ZrNiGa (space group P-62m), Y substituting for Zr, 1 in 9 / HISS / density of states within about 0.4 eV of the Fermi energy: 0.243 states/eV per atom
In6GaPAs6 (space group P1), neutral In monovacancy (site 4 of 6), supercell size: 42 atoms, reference: pure elements / DFT-LDA (remark: doubtful: it includes the strain energy of another functional's geometry) / E_form: 3.74 eV
monoclinic barium iridate (space group C2/m), Cl dopant on an O site (site 1 of 6), sublattice concentration 1/18 / GGA-PBEsol / substitution energy E_sub: 1.71 eV
Hf2ZrTiPd4Ge8 (space group I4mm) / GGA-PBEsol / bulk elastic modulus: 134 GPa
La3PS2 (space group C2/m) / r²SCAN / La–neighbour distance averaged over the 6 closest atoms: 2.973 Å
K2PbMo2O8 (space group R-3m) / GAM (remark: doubtful) / me*: 1.51 m0
Nb2CrPt9 (space group P4/mmm), neutral Pt monovacancy (site 3 of 4), periodic cell with 24 atoms / AM05 / density of states within about 0.4 eV of the Fermi energy: 0.646 states/eV per atom / spin polarization near the Fermi level: 38.97 % / net μ_spin per cell: 8.386 Bohr magnetons / largest on-site spin moment: 3.412 Bohr magnetons
TaPd (space group P4/nmm) / rVV10 / theoretical band gap: 0.00 eV
PtAu4 (space group I4/m), (101) surface, 6.9 Å film / BEEF-vdW (remark: doubtful: it includes the strain energy of another functional's geometry) / surface energy γ: 1.03 J m-2
MgHfSb (space group P4/nmm) / GGA-PBEsol / volume per atom: 22.3 Å^3/atom
KBiSe2(11-20) surface (space group R3m), 4.2 Å thick / GGA-PBEsol / surface energy γ: 0.27 J m-2
BaMgGa (space group P4/nmm), In dopant on a Mg site, sublattice concentration 1/8 / PBEsol+D3(BJ) / density of states within about 0.4 eV of the Fermi energy: 0.675 states/eV per atom
lithium gallate(110) surface (space group I-42d), 6.3 Å thick / r²SCAN / E_vac − E_CBM: 3.26 eV
Cd5ZnS5Te (space group Cm), neutral S vacancy (site 5 of 5), 36-atom cell, from the pure elements / HSE (remark: doubtful: it includes the strain energy of another functional's geometry) / E_form: 2.97 eV
ZrPdSn (space group Pnma) / vdW-DF3-opt2 (remark: doubtful: it includes the strain energy of another functional's geometry) / heat of formation: -0.70 eV atom⁻¹
Nb2Ni7 (space group C2/m) / rMS-RPBEl / density of states within about 0.2 eV of the Fermi energy: 0.746 states/eV per atom
Fe13Ge3 (space group Pm-3m), Al dopant on a Fe site (site 2 of 4), sublattice concentration 1/26 / GGA-PBEsol / density of states within about 0.4 eV of the Fermi energy: 0.904 states/eV per atom / spin polarization near the Fermi level: -4.34 % / net μ_spin per cell: 46.21 Bohr magnetons / largest on-site spin moment: 2.506 Bohr magnetons
wurtzite MgTe (space group P63mc), Nb substituting for Mg, 1 in 24 / WC (remark: doubtful: it includes the strain energy of another functional's geometry) / substitution energy E_sub: 4.13 eV
Pd5HgAs (space group P4/mmm), neutral Hg interstitial, 28-atom cell, from the pure elements / GGA-PBEsol / E_form: 1.52 eV
Ti5Ru3, (110) film, about 9 Å thick, with Fe for the outermost Ru / HISS / workfunction: 4.33 eV
Pt2Au (space group P-3m1), (0001) surface, 20.9 Å film / HSE (remark: doubtful: it includes the strain energy of another functional's geometry) / surface energy γ: 1.41 J m-2
MgAg2SnS4 (space group P-42m) / HSE / theoretical width of the largest electronic gap close to EF: 1.658 eV / theoretical highest occupied to lowest unoccupied eigenvalue gap: 1.658 eV
M-type gadolinium tantalate (space group C2/c), Lu dopant on a Ta site, sublattice concentration 1/4 / r²SCAN / net μ_spin per cell: 26 Bohr magnetons / largest on-site spin moment: 6.923 Bohr magnetons
Mo5Cr3N8 (space group P3m1), S dopant on a N site (site 7 of 8), S doping level: 12.5% / r²SCAN / density of states within about 0.4 eV of the Fermi energy: 0.593 states/eV per atom
Mn4PSb3 (space group Pm) / GGA-PBEsol / volume per atom: 15.9 Å^3/atom
HfBi2 (space group P4/nmm) / GGA-PBEsol / volume per atom: 26.3 Å^3/atom
Pb2Sn2SeTe3 (space group P1), Sb dopant on a Se site, sublattice concentration 1/4 / HSE / theoretical width of the largest electronic gap close to EF: 0.333 eV / theoretical highest occupied to lowest unoccupied eigenvalue gap: 0.000 eV
Hg2Zn3S5(100) surface (space group Imm2), 5.9 Å thick / HSE / average distance from each atom to its closest neighbor: 2.331 Å / extent of the slab's atomic coordinates along the surface normal: 4.447 Å / min. internuclear distance: 2.268 Å
Mg5Zn4Al4 (space group P-1), neutral antisite Zn on the Mg sublattice (4-fold site), periodic cell with 26 atoms / r²SCAN / density of states within about 0.4 eV of the Fermi energy: 0.365 states/eV per atom
Sc3Cu (space group Immm), neutral Sc interstitial, periodic cell with 36 atoms / r²SCAN / density of states within about 0.4 eV of the Fermi energy: 1.116 states/eV per atom
FrAgS (space group Cmcm) / HSE / orientationally averaged effective hole mass (harmonic average): 1.037 m0
K3Na3Bi2 (space group P3m1), (11-20) surface, 11.3 Å film / HSEsol / theoretical band gap: 0.54 eV